First-principles data

| formula | space group | case | functional | remark | DOS near EF (about ±0.4 eV) [states/eV per atom] |
|---|---|---|---|---|---|
| Al7Cu | R-3m, no. 166 | neutral Al-on-Cu antisite (Al_Cu), 32 atoms per supercell | LDA | - | 0.353 |
| LiInO | P4/mmm, no. 123 | Mg atom occupying a Li lattice site (Mg_Li), -1.5% biaxial strain in the (001) plane (indexed on the ordered cell), 12.5% Mg doping | optB88-vdW | - | 0.140 |
| GaBSb2 | R3m, no. 160 | neutral Sb-on-Ga antisite (Sb_Ga), 28 atoms per supercell | PBEsol | doubtful: the average over energy may be far from the value at the Fermi level itself, and can even change the other way | 0.150 |
| In3NPAs | P3m1, no. 156 | C atom occupying a P lattice site (C_P), on 1 of 4 sublattice sites | PBEsol | - | 0.140 |